{"compound": "α-cristobalite SiO2(101) with a single-silanol density of 4.9 nm⁻²", "system": "band of the twist of CH2 bonded to two C (mixed with the bend of CH bonded to two C and Ir; the lower in wavenumber of 2 such; one mode per cell) at the reacting site after the step O-H* + Ir(MeCp)(chd) → O-Ir(chd)* + MeCpH (chd = 1,3-cyclohexadiene), cell covering 1.6 square nanometres", "method": "r²SCAN+rVV10", "remark": "such values missed their lab check in r2SCAN+rVV10; the product may have lower forms", "harmonic frequency ω [cm⁻¹]": 1202, "harmonic wavenumber after deuteration (H → D) [cm⁻¹]": 930}